Relaxed structures from a DFT study of P substituting for Ni at the coincidence interface of NiAl(110) with O-terminated α-quartz SiO2(0001)

They can include metastable forms and reference structures, such as a clean host or a free molecule. Learned potentials proposed many of the starting structures, and made any amorphous part.

A slab (Al92Ni92O96Si40, net moment 2 μB), relaxed in r2SCAN with the first 54 atoms held:
320
Lattice="8.5906 0 0 0 20.2483 0 0 0 36.5" pbc="T T F"
Si 1.721 12.199 15.049
O 2.204 10.683 15.067
Si 1.805 7.101 15.336
Si 5.924 9.851 15.316
Si 1.688 17.089 15.341
Si 6.051 14.707 15.378
Si 6.151 19.43 15.353
Si 1.35 2.234 15.541
Si 5.831 4.633 15.468
O 5.475 0.411 16.125
O 1.165 8.38 16.137
O 6.087 8.532 16.229
O 5.422 11.062 16.289
O 6.557 13.489 16.318
O 2.344 15.921 16.283
O 1.01 3.581 16.354
O 2.326 6.003 16.386
O 5.229 15.69 16.383
O 0.728 17.831 16.438
O 6.41 18.176 16.367
O 6.87 3.853 16.504
Al 2.36 9.73 16.47
O 1.416 0.973 16.603
O 4.889 5.296 16.65
O 1.46 12.817 16.575
Al 8.49 4.444 17.481
Al 3.287 5 17.531
Al 5.874 12.322 17.498
Al 5.809 16.915 17.548
Al 3.006 16.685 17.829
Al 0.069 16.781 17.811
Al 0.117 0.612 17.944
Al 2.833 0.674 17.907
Al 5.644 0.659 17.853
Al 0.334 8.46 17.875
Al 0.188 12.48 17.932
Al 2.891 12.56 17.924
Ni 1.487 14.754 17.912
Al 5.774 8.43 17.958
Ni 4.417 14.513 18.017
Ni 7.367 14.653 18.017
Al 5.869 4.613 18.116
Ni 4.17 10.477 18.078
Ni 1.561 18.764 18.133
Ni 7.201 18.951 18.122
Ni 7.101 2.482 18.219
Ni 1.925 3.15 18.195
Ni 1.363 6.28 18.234
Ni 4.206 18.799 18.171
Ni 4.3 2.659 18.31
Ni 7.466 6.517 18.319
Ni 7.521 10.481 18.267
Ni 2.962 8.428 18.371
Ni 1.549 10.507 18.466
O 3.618 18.62 6.503
O 4.514 12.818 6.594
O 8.094 16.008 6.606
O 0.29 10.149 6.721
O 0.008 0.393 6.843
O 4.612 2.855 6.845
O 8.556 5.292 6.85
O 4.348 7.269 6.871
O 5.251 11.877 7.678
O 0.922 4.362 7.765
O 5.013 16.925 7.787
O 0.911 19.724 7.816
O 5.271 1.83 7.906
O 0.965 9.304 7.919
Si 3.848 18.123 8.016
O 5.217 6.63 8.07
Si 4.049 12.869 8.143
Si 7.526 16.324 8.05
Si 8.335 10.337 8.232
O 6.291 17.477 8.172
Si 8.287 0.369 8.429
Si 4.066 2.82 8.366
Si 8.296 5.2 8.44
Si 3.971 7.626 8.402
O 2.628 12.287 8.579
O 6.916 9.771 8.677
O 6.961 14.954 8.74
O 2.579 17.403 8.698
O 2.62 2.279 8.757
O 7.056 4.423 9.071
O 2.668 7.039 9.105
O 4.365 9.04 9.066
O 0.115 11.643 9.106
O 4.423 14.1 9.107
O 8.552 17.045 9.091
O 4.403 19.228 9.071
O 7.015 19.92 9.058
O 0.128 1.6 9.385
O 4.447 3.979 9.425
O 0.092 6.423 9.422
Si 5.734 9.573 9.749
Si 1.528 12.127 9.747
Si 5.807 14.618 9.795
Si 1.382 17.335 9.763
Si 5.695 19.638 9.929
Si 1.565 2.074 9.953
Si 5.846 4.386 10.131
Si 1.427 6.998 10.13
O 5.403 10.952 10.513
O 1.347 13.517 10.525
O 1.287 18.725 10.611
O 5.352 0.792 10.682
O 1.101 8.476 10.689
O 5.471 15.912 10.69
O 1.327 3.46 10.763
O 5.669 5.837 10.816
O 6.234 8.46 10.813
O 2.007 10.986 10.79
O 6.308 13.431 10.778
O 1.712 16.149 10.814
O 2.147 0.958 10.962
O 6 18.515 11.057
O 6.157 3.274 11.268
O 1.822 5.999 11.357
Si 1.654 9.666 11.635
Si 5.829 12.111 11.555
Si 1.588 14.736 11.551
Si 6.063 7.129 11.69
Si 5.788 17.074 11.746
Si 1.778 19.814 11.689
Si 5.725 1.824 11.849
Si 1.515 4.524 11.954
O 3.014 9.156 12.33
O 2.977 14.537 12.372
O 7.461 6.893 12.469
O 7.064 11.631 12.46
O 4.531 12.423 12.475
O 0.284 14.746 12.534
O 3.07 19.316 12.513
O 7.15 16.768 12.578
O 4.381 2.007 12.743
O 0.517 10.003 12.728
O 4.487 17.106 12.729
O 0.581 20.117 12.73
O 6.928 1.28 12.767
O 0.124 4.592 12.815
O 4.872 7.339 12.763
O 2.748 4.113 12.926
Si 3.886 13.626 13.338
Si 3.948 8.472 13.431
Si 8.173 15.881 13.443
Si 8.121 11.024 13.493
Si 3.876 18.369 13.533
Si 8.121 0.66 13.641
Si 8.047 5.869 13.562
Si 3.683 3.058 13.72
O 0.822 16.733 14.042
O 4.851 9.607 14.132
O 5.101 14.361 14.113
O 5.176 19.107 14.118
O 0.359 12.251 14.18
O 0.23 1.9 14.435
O 0.664 6.548 14.374
O 4.874 3.826 14.5
O 2.901 13.115 14.499
O 6.825 5.527 14.576
O 3.068 7.731 14.57
O 7.354 10.218 14.66
O 7.588 19.859 14.744
O 2.796 2.309 14.84
O 7.402 15.331 14.755
O 2.925 17.974 14.786
Ni 7.176 16.692 19.721
Ni 4.483 12.612 19.76
Ni 7.214 12.619 19.823
Ni 4.45 16.676 19.785
Ni 7.22 0.532 19.926
Al 0.12 14.627 19.905
Al 2.966 14.637 19.875
Al 5.848 14.648 19.905
Ni 1.528 16.652 19.857
Ni 1.52 0.441 19.986
Ni 4.358 0.496 19.989
Al 0.157 2.541 19.962
Ni 7.338 4.529 20.026
Ni 4.299 4.556 20.013
Al 5.812 6.53 20.039
Al 2.989 6.614 20.007
Ni 7.274 8.549 19.997
Al 5.839 10.588 19.98
Ni 1.551 12.595 20.012
Al 0.065 18.699 19.987
Al 5.795 18.742 19.991
Al 5.796 2.547 20.13
Ni 1.556 4.578 20.139
Ni 4.518 8.583 20.132
Al 2.923 18.689 20.058
Al 2.914 2.482 20.177
Al 0.156 6.57 20.218
Ni 1.477 8.593 20.246
Al 0.077 10.597 20.237
Al 3.058 10.557 20.167
Al 5.827 12.639 21.937
Ni 1.549 14.641 21.894
Ni 4.406 14.656 21.908
Ni 7.244 14.658 21.922
Al 0.076 16.662 21.908
Al 2.974 16.658 21.928
Al 5.824 16.676 21.917
Al 0.08 0.473 21.995
Al 5.816 0.478 22.02
Ni 7.281 2.492 22.033
Ni 4.41 6.541 22.047
Al 0.084 12.647 22.002
Al 3.006 12.635 21.985
Ni 1.507 18.682 22.014
Ni 4.396 18.685 22.009
Ni 7.233 18.695 21.999
Al 2.952 0.464 22.052
Ni 1.485 2.496 22.087
Ni 4.391 2.507 22.09
Al 0.102 4.529 22.117
Al 2.966 4.534 22.12
Al 5.831 4.523 22.073
Ni 7.231 6.528 22.095
Ni 1.587 6.557 22.137
Al 2.998 8.572 22.132
Al 5.867 8.566 22.108
Ni 1.563 10.605 22.137
Ni 4.458 10.599 22.099
Ni 7.212 10.627 22.114
Al 0.076 8.572 22.159
Al 5.815 14.664 23.949
Ni 1.515 0.494 24.041
Ni 7.247 0.477 24.032
Ni 1.537 12.623 24.031
Ni 4.416 12.63 24.016
Ni 7.247 12.629 24.021
Al 0.11 14.656 23.955
Al 2.959 14.655 23.976
Ni 1.537 16.674 23.966
Ni 4.389 16.683 24.011
Ni 7.238 16.669 23.982
Al 0.106 18.694 23.977
Al 2.96 18.701 24.038
Al 5.806 18.695 24.034
Ni 4.407 0.476 24.069
Al 0.086 2.521 24.099
Al 2.957 2.506 24.091
Al 5.84 2.496 24.101
Ni 1.532 4.549 24.148
Ni 4.416 4.516 24.132
Al 5.821 6.549 24.135
Al 0.101 6.554 24.13
Al 2.999 6.553 24.141
Ni 4.418 8.58 24.13
Al 0.1 10.603 24.112
Al 2.986 10.609 24.099
Al 5.835 10.61 24.122
Ni 7.252 4.532 24.166
Ni 1.538 8.578 24.162
Ni 7.264 8.578 24.161
Ni 7.274 14.664 25.908
Ni 7.339 18.713 25.907
Al 0.109 0.503 26.028
Al 2.937 0.476 26.048
Al 0.097 12.631 26.043
Al 2.974 12.656 26.04
Ni 1.509 14.67 26.03
Ni 4.374 14.691 25.973
Al 0.067 16.673 26
Al 2.931 16.683 26.045
Ni 1.492 18.697 26.038
Al 5.837 0.427 26.124
Ni 1.539 2.522 26.097
Ni 4.392 2.479 26.114
Ni 7.26 2.516 26.124
Al 2.977 4.526 26.142
Ni 1.574 6.573 26.126
Ni 7.239 6.565 26.136
Al 2.994 8.594 26.132
Al 5.811 8.595 26.141
Ni 1.548 10.604 26.115
Ni 4.396 10.628 26.096
Ni 7.264 10.598 26.116
Al 5.828 12.679 26.064
Al 5.826 16.698 26.082
Ni 4.348 18.704 26.094
Al 5.816 4.528 26.174
Al 0.111 4.567 26.183
Ni 4.401 6.552 26.193
Al 0.109 8.553 26.2
Ni 5.887 14.68 27.933
Ni 4.291 0.437 28.029
Ni 1.519 0.506 27.974
Ni 7.366 0.588 28.001
Ni 7.237 12.605 27.964
Ni 1.562 12.677 27.958
Ni 4.403 12.657 27.964
Ni 1.386 16.655 27.954
Ni 4.359 16.722 28.028
Ni 6.037 18.687 27.961
Ni 1.577 4.508 28.065
Ni 7.242 4.529 28.138
Ni 0.123 6.51 28.105
Ni 4.38 8.607 28.065
Ni 1.603 8.668 28.097
Ni 7.217 8.679 28.095
Al 0.025 14.579 28.089
Al 3.038 14.688 28.114
Al 2.84 18.685 28.121
Al 0.026 18.774 28.097
Al 0.127 2.541 28.232
Al 2.968 2.501 28.231
Al 5.807 2.466 28.163
Ni 4.369 4.58 28.16
Al 5.912 6.653 28.229
Al 5.8 10.643 28.211
Al 0.119 10.69 28.193
Al 2.988 10.674 28.222
Al 2.874 6.588 28.275
Al 7.03 16.642 28.535
Al 5.93 0.109 29.744
Al 0.106 8.057 29.777
Al 4.763 18.078 29.891
Al 5.828 4.531 29.998
